When one Ir atom on free-standing monolayer h-BN with a single N vacancy is calculated with r2SCAN+rVV10 (remark: this method missed its lab check), the −ΔE_ads at the most stable site, relative to the free atom is 8.84 eV, the ETS (through-sheet penetration, free atom = 0) is -4.71 eV, the E_f at the lowest-energy site (μ_Ir = bulk Ir) is -1.25 eV, the energy of the penetration transition state referenced to bulk Ir is 2.87 eV, the energy of the most strongly bound site measured from the adatom state on the pristine sheet is -7.77 eV and the saddle-point energy for permeation through the sheet, relative to an adatom on the pristine sheet is -3.65 eV.

We ran HSE06+rVV10 on r2SCAN+rVV10 geometries on a single Rh adatom on freestanding 1H-MoS₂ monolayer with a vertical O_S + O_S substitutional pair (remark: the same calculation in r2SCAN+rVV10 missed its lab check; a site away from the opening is lower) and found that its −ΔE_ads at the most stable site, relative to the free atom is 2.33 eV and its energy of the most strongly bound site measured from the adatom state on the pristine sheet is 0.31 eV.

When Zr adatom on freestanding 1H-MoS₂ (monolayer) with a triple S-column vacancy around one ring is calculated with RPBE on r2SCAN+rVV10 geometries (remark: the same calculation in r2SCAN+rVV10 missed its lab check), the −ΔE_ads at the most stable site, relative to the free atom is 6.84 eV, the ETS (through-sheet penetration, free atom = 0) is -4.06 eV, the energy of the most strongly bound site measured from the adatom state on the pristine sheet is -4.31 eV and the saddle-point energy for permeation through the sheet, relative to an adatom on the pristine sheet is -1.53 eV.

When one Al atom on free-standing monolayer 1H-WSe2 with a vacancy of one W and all its six Se neighbours is calculated with rev-vdW-DF2 on r2SCAN+rVV10 geometries (remark: the same calculation in r2SCAN+rVV10 missed its lab check; the empty opening is metastable), the −ΔE_ads at the most stable site, relative to the free atom is 5.98 eV and the energy of the most strongly bound site measured from the adatom state on the pristine sheet is -5.09 eV.

We ran rev-vdW-DF2 on r2SCAN+rVV10 geometries on lone Cr atom on a substrate-free h-BN monolayer with a four-atom hole left by taking out one N and its three nearest neighbours (remark: the same calculation in r2SCAN+rVV10 missed its lab check) and found that its −ΔE_ads at the most stable site, relative to the free atom is 7.18 eV and its energy of the most strongly bound site measured from the adatom state on the pristine sheet is -6.94 eV.

When single Ga atom on unsupported graphene with a six-carbon pore, one hexagon in size, whose 6 pore-edge atoms are substituted by N is calculated with HSE06+rVV10 on r2SCAN+rVV10 geometries (remark: the same calculation in r2SCAN+rVV10 missed its lab check), the −ΔE_ads at the most stable site, relative to the free atom is 3.63 eV, the ETS (through-sheet penetration, free atom = 0) is -3.60 eV, the energy of the most strongly bound site measured from the adatom state on the pristine sheet is -2.63 eV and the saddle-point energy for permeation through the sheet, relative to an adatom on the pristine sheet is -2.60 eV.

When one Mo atom on an ideal, vacancy-free InSe ML membrane (freestanding) is calculated with RPBE on r2SCAN+rVV10 geometries (remark: the same calculation in r2SCAN+rVV10 missed its lab check), the −ΔE_ads at the most stable site, relative to the free atom is 2.25 eV.

When a single In adatom on suspended graphene containing a triple vacancy is calculated with HSE06+rVV10 on r2SCAN+rVV10 geometries (remark: the same calculation in r2SCAN+rVV10 missed its lab check), the −ΔE_ads at the most stable site, relative to the free atom is 3.59 eV, the ETS (through-sheet penetration, free atom = 0) is -2.48 eV, the energy of the most strongly bound site measured from the adatom state on the pristine sheet is -2.65 eV and the saddle-point energy for permeation through the sheet, relative to an adatom on the pristine sheet is -1.54 eV.